First-principles data

Compound & System & Theory & Result \\
\hline
2×1-reconstructed Si(001) with rebonded SB steps, otherwise H-terminated & reaction SiH2Cl2(g) → SiH2Cl* + Cl* (dissociative adsorption) at two neighbouring rebonded atoms at a step's foot (bare Ge and bare Ge), periodic surface cell, 4.73 nm² & r2SCAN+rVV10 & length of the new Si-Ge bond in the product 2.37 Å; length of the new Cl-Ge bond in the product 2.20 Å \\
clean germanium (001) 2×1 surface under an equibiaxial in-plane strain of −1.5% & reaction SiH2Cl2(g) → SiHCl2* + H* (dissociative adsorption) at the two atoms of one dimer (bare Ge and bare Ge), periodic surface cell, 2.48 nm² & r2SCAN+rVV10 & length of the new Si-Ge bond in the product 2.35 Å; length of the new H-Ge bond in the product 1.54 Å \\